DFT results

Q: What does r²SCAN give for As_P in tetragonal Ta4CoP (space group I422, No. 97) (substituted fraction x = 1/4)?
A: The cell parameter a is 6.131 Å, the c lattice constant is 4.946 Å, the mean dopant–neighbour distance over the 10 closest atoms is 2.620 Å and the ΔV_atom/V_atom is 0.977 %.